| crystal | case | functional | remark | core-level Nb 3d binding-energy shift (relative to Nb on Zr's site at charge +1) [eV] | initial-state part of the Nb 3d shift (relative to Nb on Zr's site at charge +1) [eV] | final-state (screening) part of the Nb 3d shift (relative to Nb on Zr's site at charge +1) [eV] |
|---|---|---|---|---|---|---|
| m-ZrO2 | Nb_Zr-Y_Zr associate, charge 0, atom: Nb with 7 O at 1.89 to 2.27 Å, part of the defect | r2SCAN ΔSCF | such values missed their lab check, which had only other elements | -0.26 | -0.29 | 0.03 |